Calculated properties

We ran HSE06-D3(BJ)//r²SCAN+rVV10 with a CCSD(T) cluster correction on the etch step (*O)3Si(OCH3) + HCl(g) → (*O)3SiCl + CH3OH(g) (HCl replacing OCH3) on α-cristobalite SiO2(101) with 4.9 OCH3 per nm² (1.63 nm² cell) (remark: not checked against measurements) and found that its binding energy of the reactant to the surface (negative if bound) is -0.28 eV, its E(separated products) − E(separated reactants) is 0.36 eV, its reaction energy before product desorption (relative to isolated reactants) is 0.01 eV and its desorption energy of the gas-phase product is 0.35 eV.